Computed values

A15 Mo$_3$Ir, at 7.5 GPa by DFT (PBEsol) → cell volume per atom 14.7 Å³/atom
CdZnSSe (#160) by r2SCAN meta-GGA → cell volume per atom 24.0 Å³/atom